{"compound": "ZrO2(-111) (monoclinic, hydroxylated, bridging OH at 4.5 nm⁻²)", "system": "surface O atom (bonded to 3 Zr, and to Zr of the adsorbate; 0.8 Å below the adsorbate-free surface's top heavy atom) beside intact adsorbed ZrCp(NMe2)3, at a coverage of 0.75/nm²", "method": "r2SCAN+rVV10", "remark": "partly dissociated, with a bond stretched by over 18%; a bond of the surface opens", "length of the shortest oxygen–zirconium bond [Å]": 2.20, "d_max(O–Zr) [Å]": 2.31, "interatomic distance of the O-Zr bond (substrate to adsorbate) [Å]": 2.39}